DFT results

At the HSE level, In on Ga's site next to a vacancy of Ga in wurtzite GaN (P63mc) (charge 0, spin 3/2, about Cs symmetry, nucleus: Ga with 4 N at 1.92 to 1.95 Å, 5.2 Å from the atom with the most spin, mean of 2 alike) (remark: the isotropic part lacks core polarization) shows a gallium-69 hyperfine parameter along the principal axis of weakest coupling of -32.2 MHz, an intermediate-magnitude principal value of the ⁶⁹Ga hyperfine tensor of -32.8 MHz and a ⁶⁹Ga A-tensor eigenvalue of largest magnitude of -33.3 MHz.